Simulation summary

Formula & Space group & System & Functional & Remark & CBM depth below vacuum [eV] \\
\hline
SbGaSe2Te & R3m & sheet, 1 layer & PBE+D3(BJ) & doubtful & 4.30 \\
Al2GaAs3(100) slab & I-4m2 & 6.0 Å film & DFT-PBEsol & - & 5.05 \\